{"formula": "NbMoS2Se2", "sg": "Cm", "case": "sheet, 2 layers", "xc": "r2SCAN+D3(BJ)", "DOS near EF (about ±0.2 eV) [states/eV per atom]": 0.503}